Computed values

1. γ-CuI (F-43m): r²SCAN effective mass of electrons 0.20 m₀ [lab value: electron mass 0.33 m_e]
2. Hg3TiGeF10 (P21): r²SCAN formation energy from the elements -2.48 eV per atom
3. SnBa$_{3}$N (P6$_{3}$/mmc): r2SCAN+rVV10 volumetric mass density 5.37 g/cm³, energy above the convex hull of competing phases 11 meV atom⁻¹, atomization energy per atom 3.77 eV per atom, DOS at E$_{F}$ 0.65 per eV per atom
4. PrB$_{2}$C$_{2}$ (P4/mbm): PBEsol, Reuss's bound at 300 K PBEsol Reuss bulk modulus K$_{R}$ at room temperature 153 GPa